Calculated properties

Ti adatom on Si-terminated C54-TiSi₂(111) with 8.8 preadsorbed Si atoms per nm², 1.36 nm² surface supercell
functional: rev-vdW-DF2
shortest Ti–Si bond length between adsorbate and surface: 2.40 Å
shortest adsorbate-surface Ti-Ti bond length: 2.95 Å

polar orthorhombic HfO₂ (space group Pca2_1) with 6.25% of the cations replaced by La and 6.25% by Ta, σ = 0, single SQS configuration, Hf₂₈La₂Ta₂O₆₄
functional: HSE06
mean static k value at fixed strain: 22.8
low-frequency dielectric constant along [100], the long axis, at constant strain: 19.8
b-axis static k value at fixed strain: 25.1
static dielectric constant along the polar c axis at fixed strain: 23.5

Cu(111) (clean surface), reaction HfCp(NMe2)3 → Hf(C5H5)(NMe2)2* + NMe2* (HfCp(NMe2)3 = (cyclopentadienyl)tris(dimethylamido)hafnium) at a full inhibitor layer of 1-hexyne (bound by BuCCH → C6H9* + ½ H2; 6.1 per nm²), 1.48 nm² surface unit cell, gas-phase pressure of 10 Pa
functional: transition-state theory on rev-vdW-DF2//r²SCAN+rVV10
remark: not checked against measurements; a surface atom is drawn up, over an unknown barrier; from a constrained structure, not a true saddle; its electronic state is in doubt; with estimated vibrations
log k (base 10, k in s⁻¹) for the surface reaction from the adsorbed state at 250 °C: -30.2

cristobalite-like GeSe2 [I-42d], Zr on Ge's site
functional: DD-RSH-CAM
remark: a charge may not be stable; a further charge may be stable
highest stable charge q: 2 e

α-cristobalite SiO2(101) with 4.9 single silanols per nm², C atom (bonded to H and 2 C; one of 3 alike) of intact adsorbed MgCp2, coverage 0.61 per nm²
functional: r²SCAN ΔSCF on r²SCAN+rVV10 geometries
remark: its lab check passed, but had no case like this; partly dissociated, with a bond stretched by over 18%
C 1s BE (vs. E_vac of the adsorbate-free surface, one-point calibration to experiment): 289.16 eV

the Σ55 (9-52)[11-2] symmetric tilt grain boundary in bcc Nb
functional: RPBE
remark: not checked against measurements
interfacial work of separation: 3.08 J/m2

bare monoclinic HfO2(-111), C atom (in C4F5; bonded to 2 F and C) of reacted hexafluorobutadiene (split into C4F5 (on Hf and O) and F (on Hf)), coverage 0.76 per nm²
functional: HSE06 ΔSCF on r²SCAN+rVV10 geometries
remark: its lab check passed, but had no case like this; other products may be lower; less sure, as electrons probably drifted into a level that the hole pulls down
C 1s BE (vs. E_vac of the adsorbate-free surface, one-point calibration to experiment): 295.83 eV

TaN(100) (cubic, clean, distorted), Si atom (in SiH2; bonded to 2 H, and to N and 2 Ta of the surface) of reacted trisilylamine (split into SiH2 (on N and Ta), 3 × H (on Ta) and H4NSi2 (on N and Ta)), at a coverage of 0.65/nm²
functional: r²SCAN on r²SCAN+rVV10 geometries
remark: the thin slab distorts; the surface is metastable, as it has a lower form; other products may be lower
net Bader charge of the silicon atom in the ground state: 1.74 e
Bader atomic charge q(Si) in the core-hole final state, hole charge counted: 1.03 e
core-hole-induced increase in the adsorbate's Bader electron count (overestimates CT): 1.15

aqueous [Zn(H₂PO₂)(H₂O)₅]⁺ ion, octahedral, singlet, ligand bound by 1 O; ligand, in any protonation state: hypophosphite
functional: B3LYP-D4/C-PCM with 12 explicit outer waters
average distance from zinc to the oxygen donor atoms of the ligand: 2.128 Å
average Zn–Ow bond distance: 2.148 Å
number of hydrogen bonds accepted from the solute by outer-shell water molecules: 9
hydrogen-bond number NHB (donor: outer waters, acceptor: solute): 8

4H-carborundum, Ag at the Si position (Ag_{Si}), most stable configuration of each charge state
functional: DD-r²SCAN
remark: not checked against measurements
Ω_rel at q = 0: 8.9 Å^3
dE_f/dε for biaxial strain in the (001) plane, tension positive, q = 0: -234 meV/%
dE_f/dε (uniaxial stress ∥ [100], tensile ε > 0, q = 0): -93 meV/%

amorphous Si3N4 with 4.3 NH2 and 4.3 NH per nm², surface Si atom (bonded to H and 3 N; 2.2 Å below the adsorbate-free surface's top heavy atom) beside reacted SiHMe3 (split into C3H9Si (on N) and H (on Si)), coverage 0.86 per nm²
functional: r²SCAN+rVV10
remark: one small patch, and a learned potential made the glass; the surface is metastable, as it has a lower form; other products may be lower
bonded Si–H distance: 1.48 Å
minimum bond distance r_min(Si–N): 1.71 Å
longest Si–N bond length: 1.73 Å

amorphous Al₂O₃ surface with an OH density of 7.2 nm⁻², WCl5 adsorbed on a full inhibitor layer of bis(dimethylamino)dimethylsilane (bound by SiMe2(NMe2)2 + H* → SiC4H12N* + C2H7N; 1.8 per nm²), 1.11 nm² surface unit cell
functional: transition-state theory on rev-vdW-DF2//r²SCAN+rVV10
remark: not checked against measurements; it binds more strongly between the inhibitors; one patch of a glass that a learned potential made; rates may be too high at low temperature; the slab has a lower form; with estimated vibrations
common logarithm of k_des in s⁻¹ for the molecularly adsorbed species leaving intact at 250 °C: 12.1

an isolated pair of neutral Ne and Ba atoms, lowest electronic state found, relative to the separate atoms
functional: scalar-relativistic MP2
remark: not checked against measurements
interaction potential at an internuclear distance of 0.2 Å: 9823.7 eV
interaction potential at an internuclear distance of 0.25 Å: 6050.5 eV
interaction potential at an internuclear distance of 0.3 Å: 4019.1 eV
interaction potential at an internuclear distance of 0.4 Å: 1985.4 eV
interaction potential at an internuclear distance of 0.45 Å: 1434.7 eV
interaction potential at an internuclear distance of 0.5 Å: 1062.4 eV

unsupported ultrathin film of rutile-phase GeO₂ (P42/mnm) consisting of 6 cation planes parallel to (101), 2×1 surface unit cell, area 46 Å², H₂O adsorbed on both sides, 2 on each
functional: r²SCAN+rVV10
remark: not checked against measurements; sensitive to the arrangement of H
vacuum-level difference ΔE_vac between the two sides (absolute value): 0.00 eV
Δ(E_vac − E_VBM) relative to the bare film (bulk VBM, mean of the two faces): -0.47 eV

H-covered Si(001)-2×1, strained by −1.5% in its plane, reaction SiCl2(g) + H* → SiHCl2* (insertion in a surface bond) at a surface Si atom, 2.29 nm² cell
functional: transition-state theory on r²SCAN+rVV10
remark: not checked against measurements
common logarithm of the rate constant in s⁻¹ for the adsorbed reactant to cross the barrier at 800 °C: 10.0
common logarithm of the rate constant in s⁻¹ for the adsorbed reactant to cross the barrier at 1000 °C: 10.4

gas-phase dissociative electron attachment e⁻ + AsH2(SMe) → AsH2 + SMe⁻
functional: PBE0-D3(BJ)//ωB97X-D3(BJ)
remark: not checked against measurements
thermodynamic threshold energy at 0 K: 0.75 eV

gas-phase reaction Mg(dmamp)2 → Mg(dmamp) + dmamp, dmamp: 1-dimethylamino-2-methyl-2-propoxo
functional: CCSD(T)//PBE0-D3(BJ)
remark: not checked against measurements; the program warned about an electronic state
bond dissociation enthalpy (BDE) at 298 K: 509.1 kJ mol⁻¹

SiCl* dissociation to Cl* + Si* over Si-terminated NbSi₂(101̄2)
functional: r²SCAN+rVV10//rev-vdW-DF2
remark: not checked against measurements
surface reaction energy ΔE, each adsorbate in its own cell: -0.10 eV

sinoite (disilicon dinitride oxide), Na interstitial defect (Naᵢ)
functional: r²SCAN
remark: this charge state isn't settled
nearest-neighbour distance dNN of Na (neighbour: O), charge -1: 2.13 Å
nearest-neighbour distance dNN of Na (neighbour: O), charge -2: 2.33 Å

gas-phase reaction SiPh(OMe)3 + NH3 → SiPh(NH2)(OMe)2 + MeOH
functional: CCSD(T)//PBE0-D3(BJ)
remark: not checked against measurements
reaction enthalpy at 298 K: 49.1 kJ mol⁻¹

cubic gallium mononitride [F4̄3m], germanium replacing nitrogen at the intrinsic stacking fault on the (111) plane, charge state -1
functional: r²SCAN
Bader charge of Ge at the site nearest the fault plane: -0.82 e
shortest interatomic distance from Ge at the site adjacent to the fault plane (closest site): 2.21 Å
QTAIM charge of Ge at a site remote from the fault: -0.77 e
shortest bond length of Ge in the bulk-like region away from the fault: 2.208 Å

cubic wolfram [Im3̄m], slip along [001] on the (100) plane
functional: RPBE on r²SCAN geometries
remark: not checked against measurements
γ_usf with in-plane atomic positions held fixed and relaxation along the plane normal: 3578 mJ/m²

gas-phase reaction TaCl3(OiPr)2 → TaCl3(OiPr) + OiPr
functional: PBE0-D3(BJ)
Ta-O bond length to the leaving ligand in the reactant: 1.834 Å
total Wiberg-Mayer bond order to the dissociating ligand: 1.14
relaxed bond force constant k_relaxed for the bond that dissociates: 446 N/m
Q_Bader(L), L = leaving ligand, reactant geometry: -0.49 e
vertical electronic dissociation energy (unrelaxed fragments): 505 kJ mol⁻¹

the reaction SiH4* → SiH3* + H* on Si-terminated NiSi2(111)
functional: r²SCAN+rVV10//rev-vdW-DF2
remark: not checked against measurements
surface reaction energy ΔE, each adsorbate in its own cell: -0.96 eV

low-density amorphous InGaZnO₄ (4.75 g/cm³), H atom (neighbours Ga at 1.57 Å (which has 3 O); nearest O at 2.73 and 2.86 Å) at an O vacancy holding one H (charge +1; as H on metal; the missing O was bonded to 2 In and 1 Ga; nearest metals Ga at 1.7 Å, In at 2.1 Å, Zn at 3.3 Å, In at 3.4 Å and In at 3.6 Å)
functional: HSE06 on r²SCAN geometries
remark: such values missed their lab check, which had only other elements; a learned potential made the glass; includes a lasting rearrangement of the glass
NQCC C_Q for ²H: 0.071 MHz
EFG asymmetry parameter η: 0.06

cubic LuAl₃ [Pm3̄m], random distribution of lutetium vacancies, 5.8 defects per 100 lattice sites, i.e. 23% of the Lu sublattice, static lattice, directionally averaged
functional: PBEsol + Kubo-Greenwood
remark: not checked against measurements
ρ0: 53.8 μΩ cm
ρ_res/c (c = defect concentration): 9.3 μΩ cm per % of sites

the reaction Ru(PhEt)(chd)* + O* → Ru(cyclo[CH2CHCHCHCHCH])(PhEt)* + OH* on Ru(0001) precovered with 5.0 O per nm², 1.59 nm² cell, PhEt: ethylbenzene, chd: 1,3-cyclohexadiene
functional: RPBE//rev-vdW-DF2
remark: the clean surface's cell may differ in width
transition-state energy relative to that on the clean surface, both referenced to the gas phase: 0.67 eV

GaN (P63mc) with Mg on 2.08% of the Ga sites (9.2×10²⁰ cm⁻³), periodic array of neutral dopants, at the undoped r2SCAN lattice, no spin-orbit coupling
functional: r²SCAN
remark: not checked against measurements
free holes per dopant: 1

bare TiN(100), reaction HfCp(NMe2)3 → Hf(C5H5)(NMe2)2* + NMe2* (dissociative adsorption), 1.16 nm² cell
functional: r²SCAN+rVV10
remark: its electronic state is in doubt
ZPE contribution to the adsorption energy of the precursor state before reaction: 0.05 eV
ZPE(product) − ZPE(separated reactants): 0.00 eV

TiO₂ in the rutile structure with In on 1 of the Ti sites and Li on 1 of the interstitial sites in 8 formula units, most stable configuration found, fully relaxed cell, P1 symmetry, parent rutile axes a ≤ b, monodomain response at 0 K and fixed strain
functional: r²SCAN+rVV10 with PBEsol's Born charges and ε∞
remark: this method missed its lab check; functionals disagree on how polar it is; the cell is polar, so this may be a frozen ferroelectric's response; undoped rutile TiO2 comes out much too soft
directionally averaged static relative permittivity εr: 94.1
static κ along the a axis: 81.0
zero-frequency dielectric constant for E ∥ b: 102
static permittivity εc: 98.9

gas-phase reaction Zr(MeCp)2Me(OMe) + HF → Zr(MeCp)2MeF + MeOH
functional: transition-state theory on CCSD(T)//PBE0-D3(BJ)
remark: not checked against measurements; the reactants first form a complex; the barrier from the reactants' complex may be much higher
base-10 logarithm of the per-molecule reaction rate in s⁻¹ at 200 °C and p(co-reactant) = 100 Pa: 4.8
base-10 logarithm of the per-molecule reaction rate in s⁻¹ at 300 °C and p(co-reactant) = 100 Pa: 4.3
base-10 logarithm of the per-molecule reaction rate in s⁻¹ at 400 °C and p(co-reactant) = 100 Pa: 3.9

aqueous cleavage of the In-O bond of In(OH)2(H2O)-OSn(OH)3 (a cluster model of an oxide of In, Ga, Zn or Sn, such as IGZO or ITO) by H3PO4, plus 3 explicit H2O, etchant conc. 1 M, route beginning with attachment of the incoming group to the metal
functional: ωB97M-V/SMD//B3LYP-D4
remark: this method missed its lab check; includes the metal's uptake of water; the metal may hold too few waters; forms with a further bridge, which can be much lower, were left out
electronic energy change on forming the reactant complex from the isolated reactants: -173.8 kJ mol⁻¹
ΔE‡_el (separated reactants → TS1, In-O bond formation): -177.2 kJ mol⁻¹
electronic energy of the pre-cleavage intermediate bearing a new non-water ligand on the metal, referenced to the free reactants: -226.3 kJ mol⁻¹
electronic energy of the second saddle point (In-O breaking) relative to the separated-reactant asymptote: -186.5 kJ mol⁻¹
electronic energy of the post-reaction complex with respect to the separated reactants: -189.4 kJ mol⁻¹